First-principles data

CoCuSn8 in C222; DFT (r2SCAN); density of states within about 0.2 eV of the Fermi level: 0.442 states/eV per atom
SrAl2Te4 in I422, -1.5% biaxial strain in the (001) plane; MACE-MPA-0 (machine-learned potential); volume: 34 Å³ per atom
Ag2SnCl6 in R-3; vdW-DF3-opt1; volume: 23 Å³ per atom
Sr2CdO2Br2 in C2/m; r2SCAN-L; calculated smallest direct gap: 3.455 eV